Simulation summary

Compound, System, Method, Remark, Result
N-decorated Σ13(431)/[-111] STGB in bcc-Mo, "interstitial solute, areal density 0.99 nm⁻²", LAK + Landauer transport, the same calculation in r2SCAN missed its lab check on pure metals' clean boundaries; may not be converged, RA_doped − RA_clean 0.008 fΩ m²; resistance-area product 0.871 fΩ m²; average electron reflection coefficient 49.8 %; specific Landauer conductance (per unit area) 0.5720 ×10¹⁵ S/m²
amorphous Zr2Al2O7, "one He atom, at one cell's bottleneck, in a ring of 3 Al, 1 Zr and 4 O atoms, centred 1.66 Å from the nearest atom of the undisturbed glass, closest contact He to O 1.97 Å, at the transition state", r²SCAN+rVV10, a learned potential made the glass, highest harmonic frequency from the guest-only partial Hessian 880 1/cm; 2nd largest harmonic wavenumber of the guest species with the host immobilized 730 1/cm
vapor-phase oxidative addition (OA) step IrCl(CO)3 + Si2H6 → Ir(SiH3)2Cl(CO)3, -, transition-state theory with Eckart tunneling on ωB97M-V//ωB97X-D3(BJ), this method missed its lab check on rates; may be far slower at low pressure, "log10 k at 100 °C (high-pressure limit, k in cm³ molecule⁻¹ s⁻¹) -21.0; log10 k at 200 °C (high-pressure limit, k in cm³ molecule⁻¹ s⁻¹) -19.7; log10 k at 300 °C (high-pressure limit, k in cm³ molecule⁻¹ s⁻¹) -18.8; log10 k at 400 °C (high-pressure limit, k in cm³ molecule⁻¹ s⁻¹) -18.1"
"Ge(111), with one H on each top Ge atom", "etch step (*Ge)3GeH + HF(g) → (*Ge)3GeF + H2(g) (HF replacing H), 1.25 nm² cell", HSE06-D3(BJ)//r²SCAN+rVV10, r2SCAN+rVV10 missed its lab check on barriers, activation barrier relative to the adsorbed reactants 1.56 eV; TS energy relative to isolated reactants 1.42 eV; E(TS) − E(adsorbed products) 1.71 eV
gamma-titanium monoaluminide, -, DFT (r2SCAN), not checked against measurements, "aa component of the squared intraband plasma frequency, (ħω_p,aa)² 27.1 eV²; squared Drude plasma frequency (ħω_p)² along c 21.2 eV²"
gas-phase dissociation SnCl3(NEt2) → SnCl3 + NEt2, -, B2GP-PLYP-D3(BJ)//ωB97X-D3(BJ), not checked against measurements, 0 K bond dissociation energy 2.60 eV
S on the Ni site at the (111) twin boundary in MnP-type NiSi, 1 solute atom per 1.14 nm², RPBE, not checked against measurements; the cut leaves faces that lie above the crystal's plain ones, "ΔW_sep per solute atom (Rice-Wang), solute at the most stable site of either fracture surface, negative for embrittlement -2.81 eV"
"atomic fluorine adsorbed on the Si(100)-(2×1) surface with one OH and one H per dimer, all OH groups on the same side of the dimer row", coverage of 0.85 nm⁻², r²SCAN+rVV10, a bond of the surface opens, E_def(surface) 2.71 eV; adsorbate-surface interaction energy E_int at the adsorbed geometry -6.73 eV; nonlocal dispersion contribution to the adsorption energy -0.08 eV; change in vibrational zero-point energy (ZPE) due to adsorption 0.06 eV; top harmonic vibrational wavenumber of the adsorbate 809 1/cm